Calculated properties

When a Ge vacancy near the SiO2/Si0.75Ge0.25(110) interface (Si0.75Ge0.25 strained to Si) (depth 2.8 Å in Si0.75Ge0.25 from interface 1, 4 Si nearest neighbours) is calculated with HSE06 hybrid DFT (remark: one site in one model; includes a wider rearrangement of the stack; not converged with the cell's size; this method missed its lab check; includes rebonding), the defect level above the Si0.75Ge0.25 VBM for a change of charge from 0 to -1 with atoms frozen in the initial-state geometry is 0.93 eV, the structural relaxation energy after vertical charging, q = 0 to q = -1 is 0.28 eV, the defect level above the Si0.75Ge0.25 VBM for a change of charge from -1 to 0 with atoms frozen in the initial-state geometry is 0.03 eV, the structural relaxation energy after vertical charging, q = -1 to q = 0 is 0.61 eV and the offset ΔQ of the potential energy minima in the configuration coordinate diagram, 0/-1 is 19.4 amu^½ Å.